We ran rev-vdW-DF2 on SnPt2MoS8 (#10) and found that its E_f is -0.48 eV atom⁻¹. We ran MACE-MPA-0 (machine-learned potential) on Hf6CoSe2 (#189) and found that its elastic stiffness constant C44 is 76.71 GPa, its Voigt-Reuss-Hill Poisson ratio ν_VRH is 0.335, its longitudinal wave speed cL in a polycrystal is 4.067 km/s, its transverse acoustic velocity vT in polycrystalline form is 2.028 km/s and its Debye temperature derived from elastic moduli is 254.3 K. When LaYSbBi (#160) is calculated with r2SCAN meta-GGA, the E_f is -1.35 eV atom⁻¹. We ran BEEF-vdW on MgCd2SSe2 (#156) (remark: doubtful: the gap is so narrow that the bands may be inverted) and found that its electron effective mass m* is 0.20 m₀. We ran HSE06+D3 on nitrogen (#194) (+1% biaxial strain in the (0001) plane) and found that its electron effective mass m* is 1.61 m₀. When Hg3AlSn4 (Cmmm) (on the lattice of In3AlSn4) is calculated with r2SCAN meta-GGA (remark: doubtful), the near-Fermi-level density of states (DOS, window half-width ≈ 0.2 eV) is 0.439 states/eV per atom. When YRuPd (#74) is calculated with r2SCAN meta-GGA, the volume per atom is 18.2 Å3/atom. When ordered Mg0.25Cd0.5Zn0.25Te (#25) is calculated with HSE06 hybrid DFT, the E_f is -0.70 eV atom⁻¹. When Cs2AuCuTe2 (#12) (on the lattice of Rb2AuCuTe2) is calculated with r2SCAN meta-GGA, the computed direct gap Eg,dir is 1.588 eV. We ran DFT (PBEsol) on Ga2AlSb2As (#20) and found that its harmonic mean of the directional hole effective masses is 0.080 m₀, its polycrystalline shear modulus in the Voigt-Reuss-Hill approximation is 33.60 GPa, its Young's modulus E in the Hill approximation is 84.37 GPa, its Voigt-Reuss-Hill Poisson ratio ν_VRH is 0.255 and its HV (empirical estimate) is 5.074 GPa. We ran DFT-LDA on NaSrSb (#194) and found that its polycrystalline shear modulus in the Voigt-Reuss-Hill approximation is 12.37 GPa, its Young's modulus E in the Hill approximation is 33.02 GPa, its elastic stiffness constant C11 is 51.39 GPa, its elastic stiffness constant C12 is 41.77 GPa, its elastic stiffness constant C13 is 8.98 GPa and its elastic stiffness constant C33 is 77.60 GPa. When MnNi4Ge6 (#121) is calculated with vdW-DF-cx, the net spin moment is 0.36 μB per atom. When GeSi2 (#164) is calculated with r²SCANh, the computed direct gap Eg,dir is 1.314 eV. Experiment gives RuI3 (phase not stated) a formation enthalpy of -65.7 kJ/mol (298 K). When α-ruthenium(III) iodide (#148) is calculated with r²SCAN+rVV10, the E_f is -0.44 eV atom⁻¹. We ran r²SCAN-L on Re4Fe2PtPd3 (P4mm) (on the lattice of Re4Fe2PtNi3) and found that its near-Fermi-level density of states (DOS, window half-width ≈ 0.2 eV) is 0.854 states/eV per atom, its spin polarization near EF is 5.96 % and its largest on-site spin moment is 1.759 μB. We ran r²SCAN-L on PdPt3GeSi3 (#146) (on the lattice of PdNi3GeSi3) and found that its near-Fermi-level density of states (DOS, window half-width ≈ 0.2 eV) is 0.356 states/eV per atom. In experiments on Li3N (phase not stated), the density is 1.27 g/cm³ (hexagonal). When lithium nitride (#221) is calculated with DFT (PBEsol), the theoretical density is 1.012 g/cm^3, the mean nearest-neighbor separation is 1.926 Å, the unit-cell edge length a is 3.852 Å and the average nearest-neighbor distance at the 2-coordinate Li site is 1.926 Å. When Ba2ScBiO6 (R-3) is calculated with r2SCAN meta-GGA, the volume per atom is 14.8 Å3/atom. When germanium dioxide (#40) is calculated with r2SCAN meta-GGA, the electron effective mass m* is 0.49 m₀. We ran rVV10 on RePt3S8 (#12) and found that its theoretical density is 7.397 g/cm^3, its mean nearest-neighbor separation is 2.429 Å, its unit-cell edge length a is 12.03 Å, its unit-cell parameter b is 3.586 Å, its lattice parameter c is 12.04 Å and its conventional unit cell angle β is 117.4 degrees. We ran DFT (PBEsol) on LiScTiCoCu2Al3 (#6) and found that its Debye temperature derived from elastic moduli is 452.4 K. We ran HSE06 hybrid DFT on Rb3NbO8 (#121) and found that its bulk elastic modulus is 29 GPa. When KTlAu2I4 (#23) (-1.2% biaxial strain in the (010) plane) is calculated with HSE06 hybrid DFT, the computed direct gap Eg,dir is 3.522 eV, the harmonic mean of the directional hole effective masses is 1.260 m₀, the strain energy is 0.455 meV atom⁻¹ and the mean in-plane normal stress in the tension-positive convention is -0.139 GPa. When C18H18Cl2N2O2 (#2) (-2% biaxial strain in the (010) plane) is calculated with r²SCAN+D3(BJ), the harmonic mean of the directional hole effective masses is 3.018 m₀, the strain energy is 0.519 meV atom⁻¹ and the mean in-plane normal stress in the tension-positive convention is -0.446 GPa. We ran DFT (PBEsol) on In2Ga2NSb3 (#99) and found that its E_f is 0.26 eV atom⁻¹. When NaCl-type tin monosulfide is calculated with DFT-LDA (remark: doubtful: it includes the strain energy of another functional's geometry), the relative total energy (Imm2 phase taken as zero) is -36.07 meV atom⁻¹. When YPd2Ge2 (#139) is calculated with HSE06 hybrid DFT, the near-Fermi-level density of states (DOS, window half-width ≈ 0.2 eV) is 0.370 states/eV per atom. When InB4N5 (#82) is calculated with SevenNet-l3i5 (machine-learned potential), the polycrystalline shear modulus in the Voigt-Reuss-Hill approximation is 144.2 GPa, the Young's modulus E in the Hill approximation is 364.1 GPa, the elastic stiffness constant C11 is 430.9 GPa, the elastic stiffness constant C12 is 125.3 GPa, the elastic stiffness constant C13 is 193.1 GPa and the elastic stiffness constant C33 is 423.5 GPa. When K2BaPtO4 (I-4m2) is calculated with OFR2, the volume per atom is 17.0 Å3/atom. We ran DFT (PBEsol) on OsTl2 (#70) and found that its E_f is 0.91 eV atom⁻¹. We ran r2SCAN meta-GGA on RhNiAg2Al4 (Imm2) and found that its theoretical density is 7.074 g/cm^3, its mean nearest-neighbor separation is 2.595 Å, its unit-cell edge length a is 6.090 Å, its unit-cell parameter b is 6.106 Å, its lattice parameter c is 12.25 Å and its Ag-site bond distance averaged over the first neighbor shell is 2.756 Å. When Ni7Al (#225) is calculated with PBEsol+SOC, the near-Fermi-level density of states (DOS, window half-width ≈ 0.2 eV) is 1.374 states/eV per atom, the largest on-site spin moment is 0.416 μB and the maximum absolute local orbital moment is 0.041 μB.